First-principles data

HSE06-D3(BJ)//r2SCAN+rVV10 gives the reaction O-[C3H9Si]* + MoO2Cl2 → O-MoOCl2(O[C3H9Si])* at a full inhibitor layer of (dimethylamino)trimethylsilane (bound by SiMe3(NMe2) + H* → SiC3H9* + C2H7N; 0.7 per nm²) on SiOCH, modeled as methylated amorphous SiO2 with 2.8 Si-CH3 and 1.4 OH per nm² (1.45 nm² surface unit cell) (remark: not checked against measurements; one patch of a glass that a learned potential made; the slab may have a lower form) a ΔE_TS (vs. separated reactants) of 0.98 eV, an activation energy E_a referenced to the adsorbed state of 1.64 eV and a ΔE_rxn (separated reactants → adsorbed products) of -0.70 eV. r2SCAN+rVV10 predicts that the reaction [C5H9O2]* + Mo(CO)6 → [C5H9O2]Mo(CO)5* + CO at a full inhibitor layer of pivalic acid (bound by tBuCOOH + OH* → C5H9O2* + H2O; 3.6 per nm²) on amorphous Al2O3 with 7.2 OH/nm² (1.11 nm² surface unit cell) (remark: not checked against measurements; one patch of a glass that a learned potential made; the slab has a lower form) has a ΔE_TS (vs. separated reactants) of 1.41 eV, an activation energy E_a referenced to the adsorbed state of 1.78 eV, a ΔE_rxn (separated reactants → adsorbed products) of 1.00 eV and an E(separated products) − E(separated reactants) of 1.16 eV. r2SCAN+rVV10 gives the reaction [C4H9S]* + GaCl3 → Cl* + [C4H9S]GaCl2* at a full inhibitor layer of butanethiol (bound by BuSH → C4H9S* + ½ H2; 5.9 per nm²) on bare Mo(110) (1.54 nm² cell) (remark: not checked against measurements; the top may be a constrained point on the way into the layer) a ΔE_TS (vs. separated reactants) of 1.25 eV. optB88-vdW//r2SCAN+rVV10 gives the reaction Ru(EtCp)2 → C14H17Ru* + H* (by C-H scission; Ru(EtCp)2 = bis(ethylcyclopentadienyl)ruthenium) at a full inhibitor layer of 1,2-ethanedithiol (bound by ethanedithiol → C2H5S2* + ½ H2; 3.2 per nm²) on bare Ru(0001) surface (1.57 nm² surface unit cell) (remark: not checked against measurements; the inhibitors move aside, over an unknown barrier) a ΔE_TS (vs. separated reactants) of 0.38 eV, an activation energy E_a referenced to the adsorbed state of 1.27 eV and a change in transition-state energy due to the inhibitor (inhibited − uninhibited, most favorable site on each) of 2.05 eV. optB88-vdW//r2SCAN+rVV10 gives the reaction [C4H4N]* + HfCp(NMe2)3 → NMe2* + [C4H4N]Hf(C5H5)(NMe2)2* (HfCp(NMe2)3 = (cyclopentadienyl)tris(dimethylamido)hafnium) at a full inhibitor layer of pyrrole (bound by pyrrole → C4H4N* + ½ H2; 4.0 per nm²) on bare Cu(111) surface (1.48 nm² surface unit cell) (remark: not checked against measurements; from a constrained structure, not a true saddle) a ΔE_TS (vs. separated reactants) of 0.40 eV and an activation energy E_a referenced to the adsorbed state of 1.54 eV. rev-vdW-DF2 on r2SCAN+rVV10 geometries predicts that the reaction Si-O + HBr → Si-Br + H-O of one molecule with one Si-O bond in Si32P4O74 model of phosphosilicate glass with one phosphorus atom per eight silicon atoms (single reaction site picked for a low TS: breaking bond 1.63 Å, first shell of attacked Si 4 O, first shell of leaving O 2 Si, angle at leaving atom 126°) (remark: barely checked against measurements; the glass is a bond-switching model; probably about 0.2 eV too low, to judge by coupled cluster on molecules; the attacked bond doesn't fully break) has a transition-state energy relative to the gas-phase molecule and pristine glass of 0.83 eV and an E_act with respect to the molecule's most favorable state next to the bond of 1.15 eV. r2SCAN+rVV10 predicts that the reaction Ru(tmm)(CO)3 → Ru(tmm)(CO)2* + CO (Ru(tmm)(CO)3 = tricarbonyl(trimethylenemethane)ruthenium) at a full inhibitor layer of bis(dimethylamino)dimethylsilane (bound by SiMe2(NMe2)2 + H* → SiC4H12N* + C2H7N; 2.0 per nm²) on OH/NH-covered β-Si3N4(0001), with 6.0 OH nm⁻² and 6.0 NH nm⁻² (1.50 nm² surface unit cell) (remark: not checked against measurements; from a constrained structure, not a true saddle; the slab has a lower form) has a ΔE_TS (vs. separated reactants) of 3.19 eV, an activation energy E_a referenced to the adsorbed state of 3.56 eV and a change in transition-state energy due to the inhibitor (inhibited − uninhibited, most favorable site on each) of 2.05 eV. r2SCAN+rVV10 predicts that the reaction HfCp(NMe2)3 → C11H22HfN3* + H* (by C-H scission; HfCp(NMe2)3 = (cyclopentadienyl)tris(dimethylamido)hafnium) at a full inhibitor layer of bis(dimethylamino)dimethylsilane (bound by SiMe2(NMe2)2 → SiC4H12N* + C2H6N*; 1.3 per nm²) on bare W(110) surface (1.48 nm² surface unit cell) (remark: not checked against measurements; the inhibitors move aside, over an unknown barrier) has a ΔE_TS (vs. separated reactants) of 0.69 eV, an activation energy E_a referenced to the adsorbed state of 1.45 eV, a change in transition-state energy due to the inhibitor (inhibited − uninhibited, most favorable site on each) of 3.91 eV and a ΔE_rxn (separated reactants → adsorbed products) of -0.36 eV. r2SCAN+rVV10 gives the reaction O-[C4H12NSi]* + HfCp(NMe2)3 → O-Hf(C5H5)(NMe2)2* + [C4H12NSi]NMe2 (HfCp(NMe2)3 = (cyclopentadienyl)tris(dimethylamido)hafnium) at a full inhibitor layer of bis(dimethylamino)dimethylsilane (bound by SiMe2(NMe2)2 + H* → SiC4H12N* + C2H7N; 1.7 per nm²), less one molecule per cell, on amorphous HfO2 with 6.7 OH/nm² (1.19 nm² surface unit cell) (remark: not checked against measurements; from a constrained structure, not a true saddle; one patch of a glass that a learned potential made) a ΔE_TS (vs. separated reactants) of 0.53 eV and an activation energy E_a referenced to the adsorbed state of 1.96 eV. r2SCAN on r2SCAN+rVV10 geometries predicts that the reaction Si-C + NH3 → Si-NH2 + H-C of one molecule with one Si-C bond in hydrogenated amorphous SiCN with 21 atomic percent hydrogen (simulated as Si46N32C26H28) (a single typical 1.88 Å bond between the attacked Si (bound to 2 N, 2 C) and the leaving C (bound to 1 H, 3 Si, angles to the bond 109°, 114°, 116°)) (remark: barely checked against measurements; the glass is a bond-switching model; this glass's gap and easiest reactions may be those of defects; probably about 0.2 eV too low, to judge by coupled cluster on molecules) has a transition-state energy relative to the gas-phase molecule and pristine glass of 1.31 eV and an E_act with respect to the molecule's most favorable state next to the bond of 1.69 eV.